| compound | space group | system | method | remark | result |
|---|---|---|---|---|---|
| Cu1 Nb2 Zn3 | P6₃/mmc | - | DFT (PBEsol) | - | density of states within about 0.4 eV of the Fermi level 0.843 states/eV per atom |
| Ga2 Ni4 Sc1 Ti1 | P-6m2 | neutral V_{Ni} center (next to 3 Ga, 4 Ni, 3 Sc and 1 Ti), cell size N_atoms = 32 | LAK | - | density of states within about 0.4 eV of the Fermi level 0.658 states/eV per atom |
| Sr3Ca5 | Cmmm | Y substituting for Sr (next to 10 Ca and 2 Sr), 16.7% Y | r2SCAN+rVV10 | - | density of states within about 0.4 eV of the Fermi level 1.208 states/eV per atom |
| CaF2-type nickel disilicide | - | Mg_{Ni} center, substituted fraction x = 1/16 | rVV10 | doubtful | density of states within about 0.4 eV of the Fermi level 0.331 states/eV per atom |
| Cr1 Mn3 Ta2 | R-3m | Mo_{Ta} center, substituted fraction x = 1/8 | optPBE-vdW | - | density of states within about 0.4 eV of the Fermi level 1.249 states/eV per atom; spin polarisation near the Fermi level 7.69 %; net spin moment of the cell 12.47 μB; largest spin moment on one atom 1.214 μB |
| CrPt4 | I4/m | - | DFT (PBEsol) | - | density of states within about 0.4 eV of the Fermi level 1.274 states/eV per atom; spin polarisation near the Fermi level 14.62 %; shear modulus (Hill average) 115.3 GPa; Young's modulus (Hill average) 301.3 GPa; elastic constant C11 405.6 GPa; elastic constant C12 177.4 GPa |
| Co1 Sn2 Y6 | P31m | - | r2SCAN+rVV10+SOC | - | density of states within about 0.4 eV of the Fermi level 1.133 states/eV per atom |
| Co3 Mn4 Rh1 | I4/mmm | neutral Co_{Rh} center, cell size N_atoms = 32 | DFT-LDA | - | density of states within about 0.4 eV of the Fermi level 0.956 states/eV per atom; spin polarisation near the Fermi level 58.63 %; net spin moment of the cell 63.04 μB; largest spin moment on one atom 2.759 μB |
| Fe2 Pt1 | Fd-3m | - | DFT (PBEsol) | - | density of states within about 0.4 eV of the Fermi level 0.872 states/eV per atom; spin polarisation near the Fermi level -3.11 %; largest spin moment on one atom 2.258 μB |
| Br1 Cl3 Mo1 | Immm | - | DFT (PBEsol) | - | density of states within about 0.4 eV of the Fermi level 0.576 states/eV per atom |
| B1 N4 Zr5 | I4/m | neutral V_{N} center, cell size N_atoms = 30 | HSE06 hybrid DFT | - | density of states within about 0.4 eV of the Fermi level 0.233 states/eV per atom |
| Ge4 Ni1 Pt4 Ru1 | Amm2 | neutral V_{Ge} center (next to 1 Ni and 6 Pt), cell size N_atoms = 30 | r2SCAN meta-GGA | - | density of states within about 0.4 eV of the Fermi level 0.419 states/eV per atom |
| C5 Hf2 Nb2 V1 | R3m | - | HSE12 | - | density of states within about 0.4 eV of the Fermi level 0.236 states/eV per atom |
| Ca1 Cu3 Se3 | R-3 | Sc_{Ca} center, substituted fraction x = 1/4 | vdW-DF2 | - | density of states within about 0.4 eV of the Fermi level 0.544 states/eV per atom |
| Al2 In1 N3 Zr6 | Cmcm | - | vdW-DF-cx | - | density of states within about 0.4 eV of the Fermi level 0.384 states/eV per atom |
| A15 Mo3Si | Pm-3n | Cu substituting for Mo, 1 in 24 | DFT-LDA | - | density of states within about 0.4 eV of the Fermi level 0.513 states/eV per atom |
| Ti2ZnSb3 | P-4m2 | - | r2SCAN+SOC | - | density of states within about 0.4 eV of the Fermi level 0.624 states/eV per atom |
| Hg2 Rh1 | P4/mmm | neutral V_{Rh} center, cell size N_atoms = 24 | DFT (PBEsol) | - | density of states within about 0.4 eV of the Fermi level 0.418 states/eV per atom |
| C1 Mo1 N1 Ti1 | P3 | - | r2SCAN+SOC | - | density of states within about 0.4 eV of the Fermi level 0.374 states/eV per atom |
| CsCl-type IrAl | - | Pt_{Al} center, substituted fraction x = 1/16 | OFR2 | - | density of states within about 0.4 eV of the Fermi level 0.268 states/eV per atom |
| Ca2 Ge1 Si3 Zn4 | P-4m2 | - | r2SCAN+D3(BJ) | - | density of states within about 0.4 eV of the Fermi level 0.169 states/eV per atom |
| C7 Hf5 Ta2 | C2/m | B_{C} center (site 4 of 4), substituted fraction x = 1/21 | DFT (PBEsol) | - | density of states within about 0.4 eV of the Fermi level 0.232 states/eV per atom |
| Mg14ZnSi | P-6m2 | neutral Mg vacancy (next to 10 Mg, 1 Si and 1 Zn), 32-atom cell | vdW-DF2 | - | density of states within about 0.4 eV of the Fermi level 0.406 states/eV per atom |
| hP12-tungsten diboride | P6₃/mmc | Ge_{W} center, substituted fraction x = 1/16 | DFT (PBEsol) | - | density of states within about 0.4 eV of the Fermi level 0.301 states/eV per atom |
| MoCoSi | Pnma | - | TM | - | density of states within about 0.4 eV of the Fermi level 0.814 states/eV per atom |
| Mg1 Rh1 Sb1 | F-43m | - | r2SCAN+D3(BJ) | - | density of states within about 0.4 eV of the Fermi level 0.556 states/eV per atom |
| S4 Sc3 | P-1 | Te_{S} center (5-fold site), substituted fraction x = 1/16 | rev-vdW-DF2 | - | density of states within about 0.4 eV of the Fermi level 0.337 states/eV per atom |
| indium antimonide (InSb) | Cmcm | - | AM05 | - | density of states within about 0.4 eV of the Fermi level 0.416 states/eV per atom |
| Al4Zr2C5 | R-3m | P substituting for C (next to 5 Al), 20% P | HSE06 hybrid DFT | - | density of states within about 0.4 eV of the Fermi level 0.103 states/eV per atom |
| Au1 Nb2 Pt9 | P4/mmm | Ta_{Nb} center, substituted fraction x = 1/8 | DFT (PBEsol) | - | density of states within about 0.4 eV of the Fermi level 0.509 states/eV per atom |
| Co4ZnGa3 | P4/mmm | neutral Co vacancy (next to 4 Ga and 4 Zn), 32-atom cell | DFT (PBEsol) | - | density of states within about 0.4 eV of the Fermi level 0.552 states/eV per atom |
| L10 AuCu | P4/mmm | Ge substituting for Au, 12.5% Ge | r2SCAN+SOC | - | density of states within about 0.4 eV of the Fermi level 0.307 states/eV per atom |